Calculated properties

crystal & space group & system & functional & remark & result \\
\hline
w-aluminum nitride & - & point defect P(Al), ground-state structure at each charge state q & HSE06 hybrid DFT & not checked against measurements & ε(0/-2) − E_VBM at ΔV/V = -1.5% (hydrostatic) 4.790 eV; ε(0/-2) − E_VBM at ΔV/V = +1.5% (hydrostatic) 4.636 eV; ε(0/-2) − E_VBM at -2% biaxial (001) strain 5.069 eV; ε(0/-2) − E_VBM at +2% biaxial (001) strain 4.309 eV; thermodynamic transition level (0/-2) relative to the valence band maximum, uniaxial stress along [100] giving -1% strain, energetically preferred orientation 4.750 eV; thermodynamic transition level (0/-2) relative to the valence band maximum, uniaxial stress along [100] giving +1% strain, energetically preferred orientation 4.624 eV \\
diamond cubic Si & Fd-3m & Sn on Si's site next to interstitial C, in its lowest form at each charge & HSE06 hybrid DFT & - & ε(+1/0) − E_VBM at ΔV/V = -1.5% (hydrostatic) 0.294 eV; ε(+1/0) − E_VBM at ΔV/V = +1.5% (hydrostatic) 0.315 eV; thermodynamic transition level +1/0 above the valence band edge for -2% biaxial strain on (001), in the most stable defect orientation 0.150 eV; thermodynamic transition level +1/0 above the valence band edge for +2% biaxial strain on (001), in the most stable defect orientation 0.109 eV; thermodynamic transition level (+1/0) relative to the valence band maximum, uniaxial stress along [110] giving -1% strain, energetically preferred orientation 0.226 eV; thermodynamic transition level (+1/0) relative to the valence band maximum, uniaxial stress along [110] giving +1% strain, energetically preferred orientation 0.265 eV \\
4H-silicon carbide & P63mc, #186 & point defect Au(Si), ground-state structure at each charge state q & HSE06 hybrid DFT & not checked against measurements & ε(0/-1) − E_VBM at ΔV/V = -1.5% (hydrostatic) 1.553 eV; ε(0/-1) − E_VBM at ΔV/V = +1.5% (hydrostatic) 1.530 eV; ε(0/-1) − E_VBM at -2% biaxial (001) strain 1.331 eV; ε(0/-1) − E_VBM at +2% biaxial (001) strain 1.555 eV; thermodynamic transition level (0/-1) relative to the valence band maximum, uniaxial stress along [100] giving -1% strain, energetically preferred orientation 1.449 eV; thermodynamic transition level (0/-1) relative to the valence band maximum, uniaxial stress along [100] giving +1% strain, energetically preferred orientation 1.527 eV \\
monoclinic hafnium oxide & P21/c, #14 & point defect Au(Hf), ground-state structure at each charge state q & HSE06 hybrid DFT & the supercell may bias an open shell's anisotropy; not checked against measurements & ε(+2/+1) − E_VBM at ΔV/V = -1.5% (hydrostatic) 0.262 eV; ε(+2/+1) − E_VBM at ΔV/V = +1.5% (hydrostatic) 0.283 eV; ε(+2/+1) − E_VBM at -2% biaxial (001) strain 0.266 eV; ε(+2/+1) − E_VBM at +2% biaxial (001) strain 0.327 eV; ε(+2/+1) − E_VBM under [100] uniaxial stress at -1% strain 0.301 eV; ε(+2/+1) − E_VBM under [100] uniaxial stress at +1% strain 0.220 eV \\
bixbyite indium oxide & Ia-3, #206 & point defect Hg(In), ground-state structure at each charge state q & HSE06 hybrid DFT & the supercell may bias an open shell's anisotropy; not checked against measurements & ε(0/-1) − E_VBM at ΔV/V = -1.5% (hydrostatic) 1.599 eV; ε(0/-1) − E_VBM at ΔV/V = +1.5% (hydrostatic) 1.520 eV; thermodynamic transition level 0/-1 above the valence band edge for -2% biaxial strain on (001), in the most stable defect orientation 1.575 eV; thermodynamic transition level 0/-1 above the valence band edge for +2% biaxial strain on (001), in the most stable defect orientation 1.493 eV; thermodynamic transition level (0/-1) relative to the valence band maximum, uniaxial stress along [110] giving -1% strain, energetically preferred orientation 1.578 eV; thermodynamic transition level (0/-1) relative to the valence band maximum, uniaxial stress along [110] giving +1% strain, energetically preferred orientation 1.562 eV \\
rutile tin dioxide & - & point defect v(O), ground-state structure at each charge state q & HSE06 hybrid DFT & the supercell may bias an open shell's anisotropy; not checked against measurements & ε(+2/+1) − E_VBM at ΔV/V = -1.5% (hydrostatic) 2.427 eV; ε(+2/+1) − E_VBM at ΔV/V = +1.5% (hydrostatic) 2.415 eV; ε(+2/+1) − E_VBM at +2% biaxial (001) strain 2.340 eV; ε(+2/+1) − E_VBM under [100] uniaxial stress at -1% strain 2.436 eV; ε(+2/+1) − E_VBM under [100] uniaxial stress at +1% strain 2.416 eV \\
monoclinic IGZO & P2/m, #10 & point defect Cr(Ga), cation-ordered cell, minimum-energy defect configuration for every charge state & HSE06 hybrid DFT & the supercell may bias an open shell's anisotropy; not checked against measurements & ε(+1/0) − E_VBM at ΔV/V = -1.5% (hydrostatic) 2.013 eV; ε(+1/0) − E_VBM at ΔV/V = +1.5% (hydrostatic) 2.013 eV; ε(+1/0) − E_VBM at -2% biaxial (001) strain 2.224 eV; ε(+1/0) − E_VBM at +2% biaxial (001) strain 1.839 eV; ε(+1/0) − E_VBM under [100] uniaxial stress at -1% strain 2.005 eV; ε(+1/0) − E_VBM under [100] uniaxial stress at +1% strain 2.025 eV \\
cubic carbon & Fd-3m, #227 & point defect Co(C), ground-state structure at each charge state q & HSE06 hybrid DFT & a doubtful electronic state & ε(0/-1) − E_VBM at ΔV/V = -1.5% (hydrostatic) 3.339 eV; ε(0/-1) − E_VBM at ΔV/V = +1.5% (hydrostatic) 3.259 eV; thermodynamic transition level 0/-1 above the valence band edge for -2% biaxial strain on (001), in the most stable defect orientation 3.307 eV; thermodynamic transition level 0/-1 above the valence band edge for +2% biaxial strain on (001), in the most stable defect orientation 2.863 eV; thermodynamic transition level (0/-1) relative to the valence band maximum, uniaxial stress along [110] giving -1% strain, energetically preferred orientation 3.247 eV; thermodynamic transition level (0/-1) relative to the valence band maximum, uniaxial stress along [110] giving +1% strain, energetically preferred orientation 3.272 eV \\
monoclinic HZO & Pc, #7 & W(Hf)–O(i) complex, ordered phase of the alloy, minimum-energy defect configuration at each q & HSE06 hybrid DFT & not checked against measurements & ε(+2/0) − E_VBM at ΔV/V = -1.5% (hydrostatic) 1.915 eV; ε(+2/0) − E_VBM at ΔV/V = +1.5% (hydrostatic) 1.869 eV; ε(+2/0) − E_VBM at -2% biaxial (001) strain 1.982 eV; ε(+2/0) − E_VBM at +2% biaxial (001) strain 1.789 eV; ε(+2/0) − E_VBM under [100] uniaxial stress at -1% strain 1.888 eV; ε(+2/0) − E_VBM under [100] uniaxial stress at +1% strain 1.880 eV \\
hexagonal gallium nitride & - & As(N)–B(Ga) complex, ground-state structure at each charge state q & HSE06 hybrid DFT & not checked against measurements & ε(+2/+1) − E_VBM at ΔV/V = -1.5% (hydrostatic) 0.442 eV; ε(+2/+1) − E_VBM at ΔV/V = +1.5% (hydrostatic) 0.558 eV; ε(+2/+1) − E_VBM at -2% biaxial (001) strain 0.394 eV; ε(+2/+1) − E_VBM at +2% biaxial (001) strain 0.493 eV; thermodynamic transition level (+2/+1) relative to the valence band maximum, uniaxial stress along [100] giving -1% strain, energetically preferred orientation 0.503 eV; thermodynamic transition level (+2/+1) relative to the valence band maximum, uniaxial stress along [100] giving +1% strain, energetically preferred orientation 0.558 eV \\
hexagonal lanthanum oxide & P-3m1, #164 & point defect Zr(La), ground-state structure at each charge state q & HSE06 hybrid DFT & not checked against measurements & ε(+1/-1) − E_VBM at ΔV/V = -1.5% (hydrostatic) 4.838 eV; ε(+1/-1) − E_VBM at ΔV/V = +1.5% (hydrostatic) 4.757 eV; ε(+1/-1) − E_VBM at -2% biaxial (001) strain 4.870 eV; ε(+1/-1) − E_VBM at +2% biaxial (001) strain 4.628 eV; thermodynamic transition level (+1/-1) relative to the valence band maximum, uniaxial stress along [100] giving -1% strain, energetically preferred orientation 4.783 eV; thermodynamic transition level (+1/-1) relative to the valence band maximum, uniaxial stress along [100] giving +1% strain, energetically preferred orientation 4.757 eV \\
β-gallium oxide & - & point defect N(O), ground-state structure at each charge state q & HSE06 hybrid DFT & the supercell may bias an open shell's anisotropy; not checked against measurements & ε(+1/0) − E_VBM at ΔV/V = -1.5% (hydrostatic) 1.609 eV; ε(+1/0) − E_VBM at ΔV/V = +1.5% (hydrostatic) 1.651 eV; ε(+1/0) − E_VBM at -2% biaxial (001) strain 1.343 eV; ε(+1/0) − E_VBM at +2% biaxial (001) strain 1.782 eV; ε(+1/0) − E_VBM under [100] uniaxial stress at -1% strain 1.541 eV; ε(+1/0) − E_VBM under [100] uniaxial stress at +1% strain 1.715 eV \\
monoclinic zirconia & P21/c, #14 & H(i)–O(i) complex, ground-state structure at each charge state q & HSE06 hybrid DFT & not checked against measurements & ε(+1/-1) − E_VBM at ΔV/V = -1.5% (hydrostatic) 2.114 eV; ε(+1/-1) − E_VBM at ΔV/V = +1.5% (hydrostatic) 2.105 eV; ε(+1/-1) − E_VBM at -2% biaxial (001) strain 2.119 eV; ε(+1/-1) − E_VBM at +2% biaxial (001) strain 2.124 eV; ε(+1/-1) − E_VBM under [100] uniaxial stress at -1% strain 2.111 eV; ε(+1/-1) − E_VBM under [100] uniaxial stress at +1% strain 2.089 eV \\
rock-salt magnesium oxide & - & point defect Pt(Mg), ground-state structure at each charge state q & HSE06 hybrid DFT & the supercell may bias an open shell's anisotropy; not checked against measurements & ε(+2/+1) − E_VBM at ΔV/V = -1.5% (hydrostatic) 2.731 eV; ε(+2/+1) − E_VBM at ΔV/V = +1.5% (hydrostatic) 2.725 eV; thermodynamic transition level +2/+1 above the valence band edge for -2% biaxial strain on (001), in the most stable defect orientation 2.519 eV; thermodynamic transition level +2/+1 above the valence band edge for +2% biaxial strain on (001), in the most stable defect orientation 2.627 eV; thermodynamic transition level (+2/+1) relative to the valence band maximum, uniaxial stress along [110] giving -1% strain, energetically preferred orientation 2.655 eV; thermodynamic transition level (+2/+1) relative to the valence band maximum, uniaxial stress along [110] giving +1% strain, energetically preferred orientation 2.661 eV \\
zinc-blende boron nitride & - & Zn incorporated on the B sublattice, in its lowest form at each charge & HSE06 hybrid DFT & not checked against measurements & ε(0/-1) − E_VBM at ΔV/V = -1.5% (hydrostatic) 0.851 eV; ε(0/-1) − E_VBM at ΔV/V = +1.5% (hydrostatic) 0.821 eV; thermodynamic transition level 0/-1 above the valence band edge for -2% biaxial strain on (001), in the most stable defect orientation 0.831 eV; thermodynamic transition level 0/-1 above the valence band edge for +2% biaxial strain on (001), in the most stable defect orientation 0.697 eV; thermodynamic transition level (0/-1) relative to the valence band maximum, uniaxial stress along [110] giving -1% strain, energetically preferred orientation 0.834 eV; thermodynamic transition level (0/-1) relative to the valence band maximum, uniaxial stress along [110] giving +1% strain, energetically preferred orientation 0.808 eV \\
beta-silicon nitride & - & O(i)–O(i) complex, ground-state structure at each charge state q & HSE06 hybrid DFT & the supercell may bias an open shell's anisotropy; not checked against measurements & ε(0/-1) − E_VBM at ΔV/V = -1.5% (hydrostatic) 1.924 eV; ε(0/-1) − E_VBM at ΔV/V = +1.5% (hydrostatic) 1.977 eV; ε(0/-1) − E_VBM at -2% biaxial (001) strain 2.052 eV; ε(0/-1) − E_VBM at +2% biaxial (001) strain 1.900 eV; thermodynamic transition level (0/-1) relative to the valence band maximum, uniaxial stress along [100] giving -1% strain, energetically preferred orientation 1.972 eV; thermodynamic transition level (0/-1) relative to the valence band maximum, uniaxial stress along [100] giving +1% strain, energetically preferred orientation 1.911 eV \\